{"formula": "CrI3", "case": "sheet", "xc": "r²SCAN", "electron affinity [eV]": 4.6}
{"formula": "TeSe₂", "sg": "R-3m", "case": "nanosheet, 2-layer", "xc": "rVV10", "electron affinity [eV]": 5.5}